Simulation summary

r²SCAN run on FeNi4 [#65], (010) surface plane finished: work function = 4.7 eV [experimental value: FeNi4 (Fm-3m): work function 5 eV]
r²SCAN+rVV10 run on manganese carbodiimide [#166] finished: V/N = 11 Å^3/atom
HSE06 run on Bi2ClNdO4 [#123] (remark: 4f levels left out) finished: computed lowest direct bandgap = 2.71 eV, computed band gap with SOC = 2.11 eV
the study of doping limits (r²SCAN, against HSE06's band edges) run on O4PbZr [#88] finished: EC − EF at the n-type doping limit = 0.56 eV, p-type Fermi-level pinning energy above the valence-band maximum = 1.44 eV
r²SCAN+rVV10 run on PbPo2 [#140] finished: ΔEf = -0.2 eV per atom
r²SCAN+rVV10 run on In2S2Se [#109] finished: V/N = 30 Å^3/atom
r²SCAN+rVV10 run on Tl2HgSiSe4 [I-42m] finished: effective electron mass mn* in the direction of lowest mass = 0.34 m_e, electron effective mass in the heaviest direction = 0.69 m_e, splitting between the lowest and next conduction bands at the conduction band minimum = 1.39 eV, minimum interband spacing to the next-higher band over near-edge electron states = 1.16 eV, splitting between the spin-up and spin-down conduction band minima = 0.00 eV, smallest principal effective mass of holes = 0.53 m_e
r²SCAN+rVV10 run on As8FeHg7P8 [#1] finished: V/N = 23 Å^3/atom
HSE06 run on O10Sn4Zr [#2] finished: V/N = 12 Å^3/atom
r²SCAN0 run on MoO24Sr8Zr7 [#2] finished: computed band-gap energy = 3.1 eV
RPBE run on ZrCoZn [Imma], (010) surface, slab: large finished: H adsorption energy (RPBE) = -0.89 eV
r²SCAN+rVV10 run on Mg4Mo2O9 [#15] finished: shear modulus μ = 72 GPa, Young's modulus = 188 GPa
DD-r²SCANH with spin-orbit coupling run on FNbO4Zr [#17] finished: computed band-gap energy = 5.7 eV
r²SCAN run on Al8FeO28Si7 [#1] finished: ρ_calc = 3.24 g cm⁻³, energy relative to competing phases = 43 meV/atom, cohesive energy = 6.31 eV per atom
r²SCAN+rVV10 run on Tm5Te8 [C2/m], (001) surface finished: specific surface energy = 0.6 J m⁻²
HSE06 run on In2Se2Te [#109] finished: computed lowest direct bandgap = 2.20 eV, computed band gap with SOC = 2.02 eV